DFT results

CaICl [C2/m]; r²SCAN + spin-orbit coupling; SOC-induced valence-band spin splitting: 0.00 meV; linear-in-k valence-band spin-splitting parameter: 0.00 eV Å; conduction-band spin splitting Δc: 0.00 meV; conduction band spin splitting parameter αc: 0.00 eV Å
Hg3SiTe2F6 [C2/m]; r²SCAN + spin-orbit coupling; SOC-induced valence-band spin splitting: 0.00 meV; linear-in-k valence-band spin-splitting parameter: 0.00 eV Å; conduction-band spin splitting Δc: 0.00 meV; conduction band spin splitting parameter αc: 0.00 eV Å
ordered Na2AgAs0.5P0.5 [#38]; r²SCAN + spin-orbit coupling; SOC-induced valence-band spin splitting: 0.00 meV; conduction-band spin splitting Δc: 0.00 meV; conduction band spin splitting parameter αc: 0.08 eV Å
NaSbTe2 [R-3m]; r²SCAN + spin-orbit coupling; SOC-induced valence-band spin splitting: 0.00 meV; linear-in-k valence-band spin-splitting parameter: 0.00 eV Å; conduction-band spin splitting Δc: 0.00 meV; conduction band spin splitting parameter αc: 0.00 eV Å
BaAg2Te2 [#62]; r²SCAN + spin-orbit coupling; SOC-induced valence-band spin splitting: 0.00 meV; linear-in-k valence-band spin-splitting parameter: 0.00 eV Å; conduction-band spin splitting Δc: 0.00 meV; conduction band spin splitting parameter αc: 0.00 eV Å
RbBaAlH6 [F-43m]; r²SCAN + spin-orbit coupling; SOC-induced valence-band spin splitting: 0.00 meV; conduction-band spin splitting Δc: 0.00 meV
KLiSnS2 [C2/m]; r²SCAN + spin-orbit coupling; SOC-induced valence-band spin splitting: 0.00 meV; linear-in-k valence-band spin-splitting parameter: 0.00 eV Å; conduction-band spin splitting Δc: 0.00 meV; conduction band spin splitting parameter αc: 0.00 eV Å
Cs2Sc2ZrS6 [#12]; r²SCAN + spin-orbit coupling; SOC-induced valence-band spin splitting: 0.00 meV; linear-in-k valence-band spin-splitting parameter: 0.00 eV Å; conduction-band spin splitting Δc: 0.00 meV; conduction band spin splitting parameter αc: 0.00 eV Å
Zr2NiRuSb2 [#122]; r²SCAN + spin-orbit coupling; SOC-induced valence-band spin splitting: 0.00 meV; linear-in-k valence-band spin-splitting parameter: 0.06 eV Å; conduction-band spin splitting Δc: 0.00 meV
Na3Li5Cl8 [R-3m]; r²SCAN + spin-orbit coupling; SOC-induced valence-band spin splitting: 0.00 meV; linear-in-k valence-band spin-splitting parameter: 0.00 eV Å; conduction-band spin splitting Δc: 0.00 meV; conduction band spin splitting parameter αc: 0.00 eV Å
KIBr4 [#140]; r²SCAN + spin-orbit coupling; SOC-induced valence-band spin splitting: 0.00 meV; linear-in-k valence-band spin-splitting parameter: 0.00 eV Å; conduction-band spin splitting Δc: 0.00 meV; conduction band spin splitting parameter αc: 0.00 eV Å
6H-ZnSe [P63mc]; r²SCAN + spin-orbit coupling; SOC-induced valence-band spin splitting: 0.00 meV; conduction-band spin splitting Δc: 0.00 meV